r²SCAN+rVV10 predicts that Ta₃SI₇ (P6₃mc, hexagonal) has a crystal density of 7.24 g/cm³, a decomposition energy (negative if stable) of -10 meV/atom and an E_coh of 4.14 eV atom⁻¹.

r²SCAN+rVV10 gives RaBaPb (Pnma) a crystal density of 6.84 g/cm³, a decomposition energy (negative if stable) of -16 meV/atom and an E_coh of 3.03 eV atom⁻¹.

DFT (PBE) predicts that Na₅LiO₃ (C2/m, monoclinic) has a crystal density of 2.28 g/cm³, a decomposition energy (negative if stable) of 44 meV/atom and an E_coh of 3.08 eV atom⁻¹.

Measurements on CaMg2As2 (P-3m1) find a density of 3.4 g/cm³ (Al2CaSi2 type, X-ray density). r²SCAN+rVV10 predicts that CaMg₂As₂ (P3̄m1, trigonal) has a crystal density of 3.43 g/cm³ and an E_coh of 3.53 eV atom⁻¹.

Experiment gives SbICl8 (tetragonal) a density of 3 g/cm³ (single crystal, X-ray density, single-crystal X-ray diffraction). optB86b-vdW predicts that SbICl₈ (Cm, monoclinic) has a crystal density of 2.83 g/cm³ and a decomposition energy (negative if stable) of 23 meV/atom.

Experiment gives MnNiSb (F-43m) a density of 7530 kg/m³ (C1_b half-Heusler). DFT (PBE) gives C1b MnNiSb a crystal density of 7.58 g/cm³, a decomposition energy (negative if stable) of -4 meV/atom, an E_coh of 3.96 eV atom⁻¹ and a N(E_F) of 0.25 per eV per atom.

r²SCAN+rVV10 gives SrHg₂F₆ (P6̄2m, hexagonal) a crystal density of 8.41 g/cm³, a decomposition energy (negative if stable) of 4 meV/atom and an E_coh of 3.50 eV atom⁻¹.

r2SCAN meta-GGA predicts that LiCoH₃ (Pm3̄m, cubic) has a crystal density of 3.42 g/cm³, a decomposition energy (negative if stable) of -33 meV/atom, an E_coh of 2.90 eV atom⁻¹ and a N(E_F) of 0.06 per eV per atom.

DFT (PBE) gives Ta₅W₃PdSe (P4/nmm, tetragonal) a crystal density of 15.28 g/cm³, a decomposition energy (negative if stable) of 1 meV/atom, an E_coh of 7.46 eV atom⁻¹ and a N(E_F) of 0.49 per eV per atom.

r2SCAN meta-GGA predicts that BaMn₄SiSb₂ (P4/mmm, tetragonal) has a crystal density of 5.53 g/cm³ and an E_coh of 3.59 eV atom⁻¹.

r2SCAN meta-GGA gives KCoS₂ (P2₁/c, monoclinic) a crystal density of 2.77 g/cm³, a decomposition energy (negative if stable) of 47 meV/atom, an E_coh of 3.67 eV atom⁻¹ and a N(E_F) of 0.20 per eV per atom.

r2SCAN meta-GGA predicts that LuSc(BO₃)₂ (R3̄, rhombohedral) has a crystal density of 5.28 g/cm³, a decomposition energy (negative if stable) of 4 meV/atom and an E_coh of 7.08 eV atom⁻¹.

As measured, HgO (Pnma) has a density of 11.14 g/cm³ (298 K) and a cohesive energy of 401.32 kJ/mol (298 K). r²SCAN+rVV10 gives HgO (I4₁md, tetragonal) a crystal density of 12.85 g/cm³, a decomposition energy (negative if stable) of 244 meV/atom, an E_coh of 2.00 eV atom⁻¹ and a N(E_F) of 0.26 per eV per atom.

r²SCAN+rVV10 gives Cs2Ni2PdS4 (Fmmm) a crystal density of 4.71 g/cm³, a decomposition energy (negative if stable) of 4 meV/atom and an E_coh of 4.03 eV atom⁻¹.

r2SCAN meta-GGA predicts that Ra₂Fe₂OS₂F₂ (I4/mmm, tetragonal) has a crystal density of 6.61 g/cm³, a decomposition energy (negative if stable) of 67 meV/atom and an E_coh of 4.81 eV atom⁻¹.

DFT (PBE) gives Cs₂HgTe₂ (Ibam, orthorhombic) a crystal density of 4.98 g/cm³ and an E_coh of 2.09 eV atom⁻¹.

r²SCAN+rVV10 gives Fe₃ICl₅ (P31m, trigonal) a crystal density of 3.72 g/cm³, a decomposition energy (negative if stable) of 19 meV/atom and an E_coh of 3.53 eV atom⁻¹.

r2SCAN meta-GGA gives trirutile LiTaWO₆ a crystal density of 7.56 g/cm³, a decomposition energy (negative if stable) of 8 meV/atom and an E_coh of 6.50 eV atom⁻¹.

Experimentally, MgF2 (sellaite, P42/mnm) has a density of 3.1 g/cm³. r²SCAN+U predicts that MgF₂ (R3̄, rhombohedral) has a crystal density of 1.96 g/cm³.

r2SCAN meta-GGA predicts that Ba₉Mn₂O₉ (I4/mmm, tetragonal) has a crystal density of 5.87 g/cm³, a decomposition energy (negative if stable) of 59 meV/atom, an E_coh of 4.94 eV atom⁻¹ and a N(E_F) of 0.15 per eV per atom.

r²SCAN+rVV10 predicts that Zr₂BCl₂ (P3̄m1, trigonal) has a crystal density of 4.56 g/cm³, a decomposition energy (negative if stable) of -82 meV/atom, an E_coh of 5.84 eV atom⁻¹ and a N(E_F) of 0.22 per eV per atom.

r²SCAN+D4 predicts that Sb4TeSe2 (R-3m) has a crystal density of 6.16 g/cm³, a decomposition energy (negative if stable) of 38 meV/atom and a N(E_F) of 0.02 per eV per atom.

r²SCAN+rVV10 gives CaMn₂P₂ (P3̄m1, trigonal) a crystal density of 3.65 g/cm³ and an E_coh of 4.24 eV atom⁻¹.

DFT (PBE) predicts that Fe2Be3Zn (P63/mmc) has a crystal density of 5.80 g/cm³, a decomposition energy (negative if stable) of 107 meV/atom, an E_coh of 3.80 eV atom⁻¹ and a N(E_F) of 0.36 per eV per atom.

r2SCAN meta-GGA gives SrP₂N₄ (Ama2, orthorhombic) a crystal density of 3.99 g/cm³, a decomposition energy (negative if stable) of 27 meV/atom and an E_coh of 4.99 eV atom⁻¹.

r2SCAN meta-GGA gives CuInP₂Se₆ (P31c, trigonal) a crystal density of 4.69 g/cm³, a decomposition energy (negative if stable) of -3 meV/atom and an E_coh of 3.13 eV atom⁻¹.

r2SCAN meta-GGA predicts that NbMo₂Al (P4₂/mmc, tetragonal) has a crystal density of 8.17 g/cm³, an E_coh of 5.58 eV atom⁻¹ and a N(E_F) of 0.53 per eV per atom.

Experiment gives HCl(H2O)2 (solid, P21/c) a density of 1.46 g/cm³. optB86b-vdW predicts that (H₃O)Cl·H₂O (P1, triclinic) has a crystal density of 1.41 g/cm³.

r²SCAN+rVV10 gives CsTl₂Br₃ (P3̄m1, trigonal) a crystal density of 6.42 g/cm³, a decomposition energy (negative if stable) of 13 meV/atom and an E_coh of 2.96 eV atom⁻¹.

r²SCAN+U predicts that Li2Co3F8 (P4332) has a crystal density of 3.78 g/cm³ and a decomposition energy (negative if stable) of 39 meV/atom.

Experimentally, CuGaSnSe4 (tetragonal) has a density of 5.42 g/cm³ (calculated from X-ray cell). r²SCAN+rVV10 gives CuGaSnSe₄ (I4̄, tetragonal) a crystal density of 5.46 g/cm³ and an E_coh of 3.56 eV atom⁻¹.

r2SCAN meta-GGA predicts that Mg₃ScN₃ (R3̄, rhombohedral) has a crystal density of 3.11 g/cm³, a decomposition energy (negative if stable) of 207 meV/atom and an E_coh of 4.44 eV atom⁻¹.